DFT results

Compound & Symmetry & System & Functional & Remark & Result \\
\hline
stannite Cu$_2$CdSiTe$_4$ & I$\bar{4}$2m, no. 121 & -3% (100) biaxial strain & DFT-LDA & - & strain energy per atom 10.29 meV atom⁻¹; average in-plane stress (σ$_{xx}$ + σ$_{yy}$)/2 (tensile > 0) -2.065 GPa \\
Mn2MoN & R3m & -2% biaxial strain in the (11-20) plane & r2SCAN meta-GGA & doubtful & strain energy per atom 6.083 meV atom⁻¹; average in-plane stress (σ$_{xx}$ + σ$_{yy}$)/2 (tensile > 0) -2.732 GPa \\
tetragonal strontium copper oxide SrCu$_2$O$_2$ & I4$_1$/amd, no. 141 & -2% (100) biaxial strain & rigid-ion Morse (force field) & - & strain energy per atom 6.918 meV atom⁻¹; average in-plane stress (σ$_{xx}$ + σ$_{yy}$)/2 (tensile > 0) -4.278 GPa \\
monoclinic In$_2$AlGa$_2$P$_4$As & Cm, no. 8 & -1.2% strain applied along the [100] axis & PET-OMat-S (machine-learned potential) & - & strain energy per atom 1.153 meV atom⁻¹; axial stress under uniaxial loading (tensile positive) -1.326 GPa \\